Simulation summary

r2SCAN+rVV10 predicts that a free-standing (112) film of 3 cation layers cut from tetragonal (P42/nmc) Hf0.5Zr0.5O2 (indexed on a 3.6 × 3.6 × 5.2 Å cell, Hf and Zr in alternate planes, bare, held to its symmetry) (remark: not checked against measurements; keeps its phase only while its symmetry is held) has a size of the in-plane polar shift between the cation and anion sublattices in the middle of the film of 0.026 Å and a magnitude of the relative cation–anion displacement along the surface normal in the middle of the slab of 0.000 Å.